Simulation summary

Formula	Space group	Theory	Result
MgY2HfO6	R3	HSE06+BSE	Eb^exc of the direct-exciton ground state 0.712 eV; energy of the lowest optically active exciton 5.873 eV; E_onset (α = 10 μm⁻¹) 5.777 eV; reflectivity R(λ = 589 nm) 12.07 %; index of refraction n for 589 nm light 2.064
Pb2ZnF6	I4/mmm	HSE06+BSE	Eb^exc of the direct-exciton ground state 0.656 eV; reflectivity R(λ = 589 nm) 9.840 %; index of refraction n for 589 nm light 1.914